Calculated properties

trigonal Ru₃Ir₂Co (P3̄m1); GGA-PBEsol; magnetic moment: 0.21 μB/atom
CuWO4 (P-1); mBJ; magnetic moment: 0.17 μB/atom
tetragonal Fe₂Pt₃Pd₃ (P4mm); GGA-PBEsol; magnetic moment: 1.07 μB/atom
monoclinic LiFe₂OF₅ (Pc); PBE+U; magnetic moment: 0.00 μB/atom